* gaseous InH2(OEt), name: ethoxodihydridoindium: binary-encounter-Bethe (BEB) theory on Hartree-Fock orbitals with an ωB97M-V threshold (remark: not checked against measurements) total electron-impact ionization cross section at 70 eV 12.0 Å², total electron-impact ionization cross section at 100 eV 11.9 Å², total electron-impact ionization cross section at 200 eV 9.76 Å², total electron-impact ionization cross section at 500 eV 5.95 Å², total electron-impact ionization cross section at 1000 eV 3.67 Å²
* corundum (alumina), defect pair of a C atom occupying an O lattice site and a N atom occupying an O lattice site (C_{O}–N_{O}), charge +1, spin 1, about C1 symmetry, nucleus: Al with 4 O at 1.75 to 2.18 Å, 1 N at 1.90 Å and 1 C at 2.02 Å, 2.02 Å from the atom with the most spin: PBEsol on HSE06 geometries (remark: the ground state is unsure) spin density integrated over the atom's Voronoi cell 0.066 electrons
* amorphous In-Ga-Zn oxide (In:Ga:Zn = 2:1:1), O atom (bonded to 2 In and 2 Zn at 1.89 to 2.19 Å), defect-free, quenched sample 4: r2SCAN with semicore states (remark: such values missed their lab check; a learned potential made the glass) electric quadrupole coupling constant C_Q of the O-17 nucleus 1.58 MHz
* YF3(010), reaction Y(hfac)* + F* + Hhfac(g) → Y(hfac)2* + HF(g) at a top Y atom (originally bonded to 8 F), 1.66 nm² cell: HSE06-D3(BJ)//r2SCAN+rVV10 (remark: not checked against measurements; a state may be metastable) reaction energy for uptake of the ligand -0.03 eV
* diamond cubic silicon, defect pair of a substitutional Zn dopant and Cu in an interstitial position (Zn_{Si}–Cu_{i}), lowest formation energy configuration for each q: DD-r2SCAN V_rel (q = 0) 7.1 Å^3, lowest (most negative or least positive) strain derivative of the formation energy among defect orientations, (001) biaxial tension, q = 0 -80 meV/%, upper bound over defect orientations of the formation energy change per unit tensile biaxial strain in the (001) plane, defect charge 0 -43 meV/%, dE_f/dε for uniaxial stress ∥ [110] (ε > 0 in tension, q = 0, min. over orientations) -55 meV/%, dE_f/dε for uniaxial stress ∥ [110] (ε > 0 in tension, q = 0, max. over orientations) 15 meV/%
* Cu on V(110) in pseudomorphic registry: r2SCAN+rVV10 (remark: this method missed its lab check on wetting; the program warned about an electronic state; the slab's magnetism may be an artefact) energy change per atom on transferring metal from its unstrained bulk to monolayer 1 (negative when it wets) -0.24 eV, first-monolayer wetting energy per unit area relative to the bulk metal (negative = wetting) -0.62 J m-2, cohesive energy per atom of the first monolayer on the substrate, including film–substrate bonding, vs. free atoms (positive = bound) 4.38 eV
* O-precovered Ru(0001) (0.25 ML, hcp sites, 2×2), O atom (bonded to N) of intact adsorbed NO, adsorbed at a surface density of 0.99 × 10¹⁴ per cm²: r2SCAN ΔSCF on r2SCAN+rVV10 geometries (remark: not checked against measurements) O 1s CLS relative to O coordinated to 2 H in an isolated H2O molecule, with the pre-adsorption surface work function added -2.49 eV, O 1s binding-energy shift excluding final-state relaxation, with the pre-adsorption surface work function added (reference: O bonded to 2 H in gas-phase H2O) 3.41 eV, core-hole relaxation component of the oxygen 1s binding energy shift relative to O bonded to 2 H in an isolated H2O molecule, vacuum-aligned by adding the work function of the adsorbate-free slab -5.90 eV
* monoclinic P21/c HfO2 doped with 50% Zr on the cation sites, fully relaxed, single Hf16Zr16O64 SQS: HSE06 on r2SCAN+rVV10 geometries (remark: not checked against measurements) energy relative to the polar o-phase (Pca2_1) -65.6 meV per formula unit
* gas-phase dissociative electron attachment e⁻ + TeH(OSiMe3) → Te(OSiMe3)⁻ + H: r2SCAN-D4//ωB97X-D3(BJ) (remark: not checked against measurements) thermochemical onset at 0 K 0.60 eV
* H-covered 4H-SiC(000-1) surface with steps one bilayer high, reaction H* → H(g) (desorption of a radical) at a surface Si atom at a step's edge, 2.62 nm² supercell: ωB97M-V//r2SCAN+rVV10 (remark: not checked against measurements) ΔE_des 4.17 eV
* Σ25 (534)[11-2] symmetric tilt grain boundary in fcc Cu: LAK + Landauer transport (remark: the same calculation in r2SCAN missed its lab check) resistance–area product (RA) 0.230 fΩ m², ⟨R⟩, average electron reflection probability 20.5 %, area-normalised Landauer conductance, G/A 0.8903 ×10¹⁵ S/m²
* a free-standing (211) film of 5 cation layers cut from antipolar orthorhombic (Pbca) HfO2, indexed on a 10.0 × 5.2 × 5.0 Å cell, at +3% biaxial strain, bare: r2SCAN+rVV10 (remark: not checked against measurements) mean d(M–O_2c) on the lower-E_vac face 2.00 Å, avg. O Bader charge (bound to 2 cations, lower-E_vac face) -1.27 e, mean d(M–O_3c) on the lower-E_vac face 2.15 Å, avg. O Bader charge (bound to 3 cations, lower-E_vac face) -1.33 e, mean d(M–O_4c) on the lower-E_vac face 2.21 Å, avg. O Bader charge (bound to 4 cations, lower-E_vac face) -1.35 e
* gas-phase ion-pair formation e⁻ + Al(tBu)Cl2 → AlCl2⁻ + tBu⁺ + e⁻: ωB97M-V//ωB97X-D3(BJ) (remark: not checked against measurements) thermochemical onset at 0 K 7.27 eV
* dissociation of adsorbed cyclo[CH(O)CH2CH2CHCHCH] into cyclo[CCHCH(O)CH2CH2CH]* and H* on W(110): harmonic transition-state theory on RPBE//rev-vdW-DF2 log10(k_1/s⁻¹), forward step, T = 200 °C 9.7, log10(k_1/s⁻¹), forward step, T = 300 °C 10.4, log10(k_1/s⁻¹), forward step, T = 400 °C 10.8, log10(k_rev/s⁻¹) at 300 °C, per site at unit coverages 4.1
* Si vacancy on the Hf/Si-terminated (001) surface of FeB-type HfSi, non-reconstructed surface, lowest-γ termination: DFT (PBEsol) (remark: not checked against measurements; this ideal face wouldn't be stable in equilibrium) E_form^eff (T = 300 °C, vs. bulk crystal at exact stoichiometry) 1.76 eV
* the gas-phase reaction Hf(CH3)2Cp2 + C6H5OH → Hf(OC6H5)(CH3)Cp2 + CH4, second reactant: a molecular model of a phenolic hydroxyl; surface modeled: an oxidised carbon mask, or a resist: ωB97X-D3(BJ) ΔS‡ (298 K, 1 bar, singlet path, vs. separated reactants) -211.6 J/(mol K), ZPVE term in the enthalpy barrier for the singlet channel with respect to infinitely separated reactants 2.0 kJ mol⁻¹
* model SiOCH: methylated a-SiO2, 2.8 Si-CH3 nm⁻², 1.4 OH nm⁻², reaction O-H* + SiH2(NEt2)2 → O-SiH(NEt2)2* + H2 (SiH2(NEt2)2 = bis(diethylamino)silane), surface cell area 1.45 nm²: HSE06-D3(BJ)//r2SCAN+rVV10 (remark: r2SCAN+rVV10 missed its lab check on barriers; one patch of a glass that a learned potential made; the slab may have a lower form) ΔE‡ (from the adsorbed state) 1.59 eV, transition-state energy relative to the separated reactants 0.50 eV
* interstitial H in amorphous InGaZnO4 of low density (5.24 g/cm³), 168-atom sample no. 5: HISS (remark: a learned potential made the glass; not checked against measurements) position of the (+1/-1) defect level below the bottom of the conduction band (energetically most favourable site for each charge, hydride centres only at -1) -0.39 eV, +1/-1 transition level depth below the conduction band edge, from the global-minimum site of each charge state -0.06 eV
* the gas-phase reaction B(NEtMe)3 → BH(NEtMe)2 + MeN=CHMe: r2SCAN-D4//PBE0-D3(BJ) (remark: not checked against measurements) enthalpy of reaction at 298 K 137.2 kJ mol⁻¹
* freestanding (-101)-oriented monoclinic Hf0.5Zr0.5O2 (P21/c) thin film with a thickness of 8 cation layers, alternating Hf/Zr layers, 3 substitution(s) of 2 F for one O per 35 Å² cell on each side: r2SCAN+rVV10 (remark: not checked against measurements; the k-mesh can miss a band edge) electron affinity measured from the bulk E_C to the mean of the two surface vacuum levels 4.16 eV
* amorphous 4:1:1 indium-gallium-zinc oxide, In atom (bonded to 6 O; 3.89 Å from the defect) at an O vacancy (charge +2; the missing O was bonded to 2 In and 1 Ga; nearest metals In at 2.1 Å, In at 2.2 Å, Ga at 2.2 Å, In at 3.2 Å and In at 3.9 Å): HSE06 on r2SCAN geometries (remark: such values missed their lab check, which had only other elements; a learned potential made the glass) QCC C_Q for In-115 -189 MHz
* the gas-phase reaction Al(CH3CH(CH2)CH3)2(CH2CHCH2) → AlH(CH3CH(CH2)CH3)(CH2CHCH2) + CH3C(CH2)CH3: r2SCAN-D4//PBE0-D3(BJ) (remark: the same calculation in ωB97M-V missed its lab check) enthalpy of reaction at 298 K 100.4 kJ mol⁻¹
* transformation of surface-bound Ti(NH2)Br2 into surface-bound Ti(HBr)(NH)Br on the nitrogen/titanium-terminated (100) face of TiN: r2SCAN+rVV10//rev-vdW-DF2 (remark: the same calculation in rev-vdW-DF2 missed its lab check; probably too high; only an estimate, as no saddle converged) forward activation barrier from the adsorbed reactant 2.97 eV
* adsorbed HN(CH3)2 on Al-terminated θ-CuAl2(001): rev-vdW-DF2 (remark: this method missed its lab check on binding energies) ΔG_ads (harmonic approximation, 200 °C, 10 Pa) 0.08 eV, ΔG_ads (harmonic approximation, 300 °C, 10 Pa) 0.33 eV, ΔG_ads (harmonic approximation, 400 °C, 10 Pa) 0.58 eV
* amorphous TiO2 surface with an OH density of 4.1 nm⁻², reaction O-H* + Hf(NMe2)4 → O-Hf(NMe2)3* + HNMe2 (Hf(NMe2)4 = tetrakis(dimethylamido)hafnium) at a full inhibitor layer of pyridine (bound by pyridine + H* → C5H6N*; 1.4 per nm²), less one molecule per cell,, 1.46 nm² periodic slab, gas held at 10 Pa: transition-state theory on HSE06-D3(BJ)//r2SCAN+rVV10 (remark: not checked against measurements; from a constrained structure, not a true saddle; one patch of a glass that a learned potential made; with estimated vibrations) Arrhenius activation energy of the reaction from the adsorbed state at 250 °C 0.12 eV, log10 of the first-order rate constant for reaction of the adsorbed species, in s⁻¹, at 250 °C 11.9, log10(k_−1/s⁻¹) for the reverse step at 250 °C 2.6, log10 of the reactive sticking probability at 250 °C 0.0
* tetragonal pentamolybdenum trisilicide (Mo5Si3) (I4/mcm, No. 140), off-center N on the Mo site, Mo-16k site: PBEsol + defect scattering theory (remark: not checked against measurements; another form has nearly the same energy) direction-averaged residual resistivity per atomic percent in the dilute limit 53.0 μΩ cm per at.%
* Si28B6P4O75 model of BPSG with three B and two P for every 14 Si, reaction P-O + HF → P-F + H-O of one molecule with one P-O bond, for one 1.56 Å bond taken as typical, with O (linking 1 P and 1 Si at 151°) displaced from the attacked P (4-fold coordinated by O): transition-state theory on r2SCAN+rVV10 (remark: not checked against measurements; the glass is a bond-switching model; other bonds change too; may be several orders of magnitude too high; the highest of 3 saddles; the H passes by way of another atom; a higher saddle may lie on the way; no tunnelling or back reaction) decadic logarithm of the rate coefficient in s⁻¹ for a molecule in the site neighbouring the bond at 25 °C -11.4, reaction rate per bond at 25 °C in equilibrium with a gas reservoir at 1 bar (log10 of the value in s⁻¹) -11.4
* Ce-for-Hf substitution at the (100)-plane 180° ferroelectric domain wall in o-phase (Pca2_1) Hf0.5Zr0.5O2, with the tetragonal pattern reversed and the polar layers in register, cations ordered in planes that alternate along c, charge 0, defect at (0, 0, 0) of the non-polar parent's cell, one defect per 51 Å² of wall: LDA on r2SCAN+rVV10 geometries (remark: not checked against measurements) absolute energy difference between the two domains 0.002 eV
* reaction MoCl5(g) + 2 SiHCl3(g) + 9/2 H2(g) → MoSi2(s) + 11 HCl(g): optB88-vdW//rev-vdW-DF2 (remark: this method missed its lab check, putting depositions too far uphill) electronic energy change of the reaction, ΔE 4.64 eV, Gibbs reaction energy at 200 °C, all gases at 1 bar each 2.35 eV, Gibbs reaction energy at 300 °C, all gases at 1 bar each 1.88 eV, Gibbs reaction energy at 400 °C, all gases at 1 bar each 1.41 eV
* IrAl (Pm-3m), free-standing 0.64 nm thick (110) film, 3 atomic layers, with 7.9 Cl atoms/nm² adsorbed in an ordered layer on the top face, 300 K, current along [1-10]: r2SCAN meta-GGA (remark: not checked against measurements; the adsorbed atoms are so close that they probably repel and overlap) conductance per unit width in the ballistic limit (Fermi energy shifted by -0.2 eV) 3.78 G₀/nm, conductance per unit width in the ballistic limit (Fermi energy shifted by -0.1 eV) 3.87 G₀/nm, conductance per unit width in the ballistic limit (Fermi energy shifted by +0.1 eV) 3.14 G₀/nm, conductance per unit width in the ballistic limit (Fermi energy shifted by +0.2 eV) 2.95 G₀/nm
* amorphous Si3N4 with surface concentrations [F] = 4.3 nm⁻² and [NH] = 4.3 nm⁻², etch step (*N)SiF3 + COF2(g) → *N(COF) + SiF4(g) (COF2 breaking the last Si-N back bond; once the site has reacted with 2 HF), initial d(Si-F) = 1.57, 1.58, 1.58 Å and d(Si-N) = 1.67 Å at the reacting Si, 1.67 Å bond broken, cell area 1.16 nm²: r2SCAN+rVV10 (remark: its edge-sharing tetrahedra may be unusually reactive; one patch of a glass that a learned potential made; one site of one small amorphous model; the surface is metastable, as it has a lower form) length of the newly formed N–C bond in the product 1.36 Å
* an isolated pair of neutral N and Na atoms, lowest electronic state found, spin-unrestricted: scalar-relativistic r2SCAN ⟨S²⟩ value at R = 1.3 Å 0.00, ⟨S²⟩ value at R = 1.4 Å 2.01, ⟨S²⟩ value at R = 1.5 Å 2.02, ⟨S²⟩ value at R = 1.6 Å 2.02, ⟨S²⟩ value at R = 1.8 Å 2.02, ⟨S²⟩ value at R = 2 Å 2.12